First-principles data

According to HSE06 on r²SCAN geometries, an In atom (bonded to 6 O at 2.12 to 2.23 Å) in amorphous In-Ga-Zn-O (In:Ga:Zn = 3:2:1) (undefected host, quenched structure no. 5) (remark: such values missed their lab check, which had only other elements; a learned potential made the glass) has a quadrupole coupling C_Q of ¹¹⁵In of 135 MHz.

According to DFT (r2SCAN), an In atom (bonded to 6 O at 2.10 to 2.37 Å) in amorphous In-Ga-Zn-O (In:Ga:Zn = 10:1:1) (undefected host, quenched structure no. 6) (remark: such values missed their lab check, which had only other elements; a learned potential made the glass) has a quadrupole coupling C_Q of ¹¹⁵In of -185 MHz and a field-gradient asymmetry η of 0.86.

According to LAK on r²SCAN geometries, an In atom (bonded to 6 O; 3.89 Å from the defect) at an O vacancy (charge 0; the missing O was bonded to 2 In and 2 Zn; nearest metals In at 1.7 Å, Zn at 2.1 Å, Zn at 2.4 Å, In at 2.6 Å and Zn at 3.2 Å) in amorphous In-Zn oxide (In:Zn = 1:2) (remark: such values missed their lab check, which had only other elements; a learned potential made the glass; it may ionize in a larger cell) has a quadrupole coupling C_Q of ¹¹⁵In of 147 MHz.

At the LAK on r²SCAN geometries level, an In atom (bonded to 5 O; 3.52 Å from the defect) at an O vacancy (charge +2; the missing O was bonded to 3 In; nearest metals In at 2.3 Å, In at 2.4 Å, In at 2.4 Å, In at 3.2 Å and In at 3.5 Å) in In-Zn-O in the amorphous phase (In:Zn at. ratio 5:1) (remark: such values missed their lab check, which had only other elements; a learned potential made the glass; the sign means little, as η is near 1) shows a quadrupole coupling C_Q of ¹¹⁵In of -281 MHz.

According to DFT (r2SCAN), an In atom (bonded to 4 O; to 5 O without the defect; 2.40 Å from the defect) at an O vacancy holding one H (charge +1; as H on metal; the missing O was bonded to 1 In and 3 Zn; nearest metals Zn at 2.1 Å, Zn at 2.2 Å, Zn at 2.4 Å, In at 2.4 Å and Zn at 3.1 Å) in In-Zn-O in the amorphous phase (In:Zn at. ratio 1:5) (remark: such values missed their lab check, which had only other elements; a learned potential made the glass) has a quadrupole coupling C_Q of ¹¹⁵In of -147 MHz and a field-gradient asymmetry η of 0.79.

According to LAK on r²SCAN geometries, an In atom (bonded to 6 O; 3.60 Å from the defect) at an O vacancy (charge +2; the missing O was bonded to 2 In, 1 Ga and 1 Zn; nearest metals In at 2.1 Å, Ga at 2.2 Å, In at 2.3 Å, Zn at 2.6 Å and In at 3.2 Å) in amorphous In-Ga-Zn-O (In:Ga:Zn = 2:3:1) (remark: such values missed their lab check, which had only other elements; a learned potential made the glass) has a quadrupole coupling C_Q of ¹¹⁵In of -120 MHz.

According to LAK on r²SCAN geometries, an In atom (bonded to 5 O; 3.19 Å from the defect) at interstitial H (charge -1; as H on metal; nearest metals In at 1.9 Å, In at 2.0 Å, Zn at 2.3 Å, Zn at 2.8 Å and In at 3.2 Å) in amorphous In-Ga-Zn-O (In:Ga:Zn = 3:1:2) (remark: such values missed their lab check, which had only other elements; a learned potential made the glass; usually not the lowest form at this charge) has a quadrupole coupling C_Q of ¹¹⁵In of -138 MHz.

According to DFT (r2SCAN), an In atom (bonded to 5 O; 2.29 Å from the defect) at an O vacancy holding one H (charge +1; as H on metal; the missing O was bonded to 2 In and 2 Zn; nearest metals Zn at 1.5 Å, In at 2.2 Å, In at 2.3 Å, Zn at 2.3 Å and Zn at 3.4 Å) in amorphous In-Ga-Zn-O (In:Ga:Zn = 3:1:1) (remark: such values missed their lab check, which had only other elements; a learned potential made the glass) has a quadrupole coupling C_Q of ¹¹⁵In of 135 MHz and a field-gradient asymmetry η of 0.74.

According to LAK on r²SCAN geometries, an In atom (bonded to 6 O; to 5 O without the defect; 2.72 Å from the defect) at an O vacancy holding one H (charge +1; as H on metal; the missing O was bonded to 2 In and 2 Ga; nearest metals Ga at 1.8 Å, Ga at 2.6 Å, In at 2.7 Å, Ga at 3.5 Å and Ga at 3.5 Å) in amorphous In-Ga oxide (In:Ga = 2:1) (remark: such values missed their lab check, which had only other elements; a learned potential made the glass; includes a lasting rearrangement of the glass) has a quadrupole coupling C_Q of ¹¹⁵In of -399 MHz.

At the HSE06 on r²SCAN geometries level, an In atom (bonded to 5 O at 2.10 to 2.22 Å) (the lower in coupling of 2 such) in In-Zn-O in the amorphous phase (In:Zn at. ratio 1:1) (undefected host, quenched structure no. 7) (remark: such values missed their lab check, which had only other elements; a learned potential made the glass; the sign means little, as η is near 1) shows a quadrupole coupling C_Q of ¹¹⁵In of 191 MHz.

At the HSE06 on r²SCAN geometries level, an In atom (bonded to 5 O; 3.05 Å from the defect) at interstitial H (charge -1; as H on metal; nearest metals In at 1.9 Å, In at 2.0 Å, Zn at 2.9 Å, In at 3.1 Å and In at 3.1 Å) in In-Zn-O in the amorphous phase (In:Zn at. ratio 2:1) (remark: such values missed their lab check, which had only other elements; a learned potential made the glass; usually not the lowest form at this charge) shows a quadrupole coupling C_Q of ¹¹⁵In of 211 MHz.

According to DFT (r2SCAN), an In atom (bonded to 6 O at 2.10 to 2.40 Å) in amorphous In-Ga-Zn-O (In:Ga:Zn = 5:1:3) (undefected host, quenched structure no. 5) (remark: such values missed their lab check, which had only other elements; a learned potential made the glass) has a quadrupole coupling C_Q of ¹¹⁵In of -86 MHz and a field-gradient asymmetry η of 0.71.

At the DFT (r2SCAN) level, an In atom (neighbours O at 2.06, 2.10, 2.15, 2.17 and 2.18 Å; nearest metal In at 2.93 Å; 2.42 Å from the defect) at an O vacancy (charge +2; the missing O was bonded to 4 In; nearest metals In at 2.4 Å, In at 2.4 Å, In at 2.4 Å, In at 2.5 Å and In at 3.1 Å) in In2O3 (amorphous) (remark: such values missed their lab check, which had only other elements; a learned potential made the glass; the sign means little, as η is near 1) shows a quadrupole coupling C_Q of ¹¹⁵In of -258 MHz and a field-gradient asymmetry η of 0.94.

According to HSE06 on r²SCAN geometries, an In atom (bonded to 5 O; 3.08 Å from the defect) at interstitial H (charge -1; as a hydroxyl; nearest metals Ga at 2.3 Å, In at 2.7 Å, In at 2.8 Å, In at 2.9 Å and In at 3.1 Å) in In-Ga-O in the amorphous phase (In:Ga at. ratio 3:1) (remark: such values missed their lab check, which had only other elements; a learned potential made the glass; metals trap two of the electrons, and in HSE06 such forms are almost never as stable as charge +1; includes a lasting rearrangement of the glass) has a quadrupole coupling C_Q of ¹¹⁵In of -332 MHz.

According to DFT (r2SCAN), an In atom (bonded to 5 O at 2.06 to 2.47 Å) in amorphous In-Ga-Zn oxide (In:Ga:Zn = 4:1:1) (defect-free, quenched sample 6) (remark: such values missed their lab check, which had only other elements; a learned potential made the glass) has a quadrupole coupling C_Q of ¹¹⁵In of -186 MHz and a field-gradient asymmetry η of 0.88.

At the HSE06 on r²SCAN geometries level, an In atom (bonded to 5 O; 3.56 Å from the defect) at interstitial H (charge -1; as H on metal; nearest metals Zn at 1.6 Å, Ga at 1.9 Å, Ga at 3.0 Å, Ga at 3.1 Å and Ga at 3.2 Å) in amorphous In-Ga-Zn-O (In:Ga:Zn = 1:2:1) (remark: such values missed their lab check, which had only other elements; a learned potential made the glass; usually not the lowest form at this charge) shows a quadrupole coupling C_Q of ¹¹⁵In of 193 MHz.

According to DFT (r2SCAN), an In atom (bonded to 6 O; 3.68 Å from the defect) at an O vacancy holding one H (charge +1; as H on metal; the missing O was bonded to 2 In and 1 Ga; nearest metals In at 2.0 Å, Ga at 2.0 Å, In at 2.1 Å, Ga at 3.2 Å and Zn at 3.6 Å) in amorphous In-Ga-Zn-O (In:Ga:Zn = 2:1:2) (remark: such values missed their lab check, which had only other elements; a learned potential made the glass; includes a lasting rearrangement of the glass) has a quadrupole coupling C_Q of ¹¹⁵In of -298 MHz and a field-gradient asymmetry η of 0.57.

According to HSE06 on r²SCAN geometries, an In atom (bonded to 6 O at 2.06 to 2.49 Å) in In-Ga-O in the amorphous phase (In:Ga at. ratio 1:1) (undefected host, quenched structure no. 7) (remark: such values missed their lab check, which had only other elements; a learned potential made the glass) has a quadrupole coupling C_Q of ¹¹⁵In of 358 MHz.

At the LAK on r²SCAN geometries level, an In atom (bonded to 5 O; to 6 O without the defect; 3.39 Å from the defect) at interstitial H (charge +1; as a hydroxyl; nearest metals In at 2.6 Å, Zn at 2.7 Å, In at 2.8 Å, In at 2.8 Å and Ga at 2.9 Å) in amorphous In-Ga-Zn oxide (In:Ga:Zn = 5:1:6) (remark: such values missed their lab check, which had only other elements; a learned potential made the glass) shows a quadrupole coupling C_Q of ¹¹⁵In of 213 MHz.

At the DFT (r2SCAN) level, an In atom (bonded to 5 O at 2.02 to 2.61 Å) in amorphous In-Ga-Zn-O (In:Ga:Zn = 1:1:2) (undefected host, quenched structure no. 8) (remark: such values missed their lab check, which had only other elements; a learned potential made the glass) shows a quadrupole coupling C_Q of ¹¹⁵In of -309 MHz and a field-gradient asymmetry η of 0.12.

According to DFT (r2SCAN), an In atom (bonded to 5 O at 2.06 to 2.21 Å) in amorphous In-Ga-Zn oxide (In:Ga:Zn = 2:1:3) (defect-free, quenched sample 7) (remark: such values missed their lab check, which had only other elements; a learned potential made the glass; the sign means little, as η is near 1) has a quadrupole coupling C_Q of ¹¹⁵In of -201 MHz and a field-gradient asymmetry η of 0.98.

According to HSE06 on r²SCAN geometries, an In atom (bonded to 5 O and 1 H; to 5 O without the defect; 2.08 Å from the defect) at interstitial H (charge -1; as H on metal; nearest metals In at 1.8 Å, In at 2.1 Å, In at 2.8 Å, Ga at 3.1 Å and In at 3.2 Å) in amorphous In-Ga-Zn-O (In:Ga:Zn = 2:1:1) (remark: such values missed their lab check, which had only other elements; a learned potential made the glass; usually not the lowest form at this charge) has a quadrupole coupling C_Q of ¹¹⁵In of -138 MHz.

According to HSE06 on r²SCAN geometries, an In atom (bonded to 5 O at 2.06 to 2.33 Å) in In-Ga-O in the amorphous phase (In:Ga at. ratio 1:5) (undefected host, quenched structure no. 7) (remark: such values missed their lab check, which had only other elements; a learned potential made the glass) has a quadrupole coupling C_Q of ¹¹⁵In of 213 MHz.

According to DFT (r2SCAN), an In atom (bonded to 4 O; to 5 O without the defect; 2.11 Å from the defect) at an O vacancy with one H 3.0 Å away (charge -1; as H on metal; the missing O was bonded to 1 In and 3 Zn; the metals nearest to the vacant site are Zn at 1.4 Å, Zn at 1.5 Å, In at 2.1 Å, Zn at 2.5 Å and Zn at 3.2 Å) in In-Zn-O in the amorphous phase (In:Zn at. ratio 1:3) (remark: such values missed their lab check, which had only other elements; a learned potential made the glass; it may ionize in a larger cell; metals trap two of the electrons, and in HSE06 such forms are almost never as stable as charge +1) has a quadrupole coupling C_Q of ¹¹⁵In of -169 MHz and a field-gradient asymmetry η of 0.75.